An O atom (bonded to C, and to Hf of the surface; O-C 1.17 Å, O-surface Hf 2.45 Å; one of 2 alike) of intact adsorbed dicobalt hexacarbonyl tert-butylacetylene on bare monoclinic HfO2(-111) (coverage 0.76 per nm²) was studied in HSE06 ΔSCF on r2SCAN+rVV10 geometries (remark: its lab check passed, but had no case like this; at best metastable, as a reacted form is lower; less sure, as electrons probably drifted into a level that the hole pulls down), where its O 1s core-level binding energy (CLBE, from the surface's pre-adsorption vacuum level, aligned to one measured peak) equals 538.40 eV and its O 1s binding energy shift relative to the substrate peak equals 2.92 eV.